{"formula": "orthorhombic Tl₂O₂ClBr", "sg": "#25", "case": "2D slab, thickness of 2 layers", "xc": "rVV10", "remark": "doubtful", "electron affinity [eV]": 7.21}
{"formula": "orthorhombic In₄N₂PSb", "sg": "#38", "case": "Sb-site As (As_Sb), substituted fraction x = 1/4", "xc": "GGA-PBEsol", "density of states within about 0.4 eV of the Fermi level [states/eV per atom]": 0.182}
{"formula": "(110)-oriented tetragonal CuSc₂Mg₂ surface", "sg": "#139", "case": "9.2 Å slab", "xc": "HSE", "work function [eV]": 3.52}
{"formula": "K3SiTe3", "sg": "C2/m", "case": "neutral Si vacancy, 28-atom cell", "xc": "DD-RSH-CAM", "computed widest gap near the Fermi level [eV]": 2.156, "computed gap between filled and empty levels [eV]": 2.156}